symmetric tilt boundary on the (10-12) plane of hcp osmium, rotation axis [1-210]; PBEsol with spin–orbit coupling + Landauer transport (remark: the same calculation in r2SCAN missed its lab check); area-normalized resistance: 0.798 fΩ m²; 1 − T̄ (T̄ = mean electron transmission probability): 52.8 %; Landauer conductance per unit area: 0.6614 ×10¹⁵ S/m²